formula & space group & case & functional & ionisation energy [eV] \\
\hline
NNbO3Zr & P21 & (100) surface plane, d_slab = 10.0 Å & WC & 6.73 \\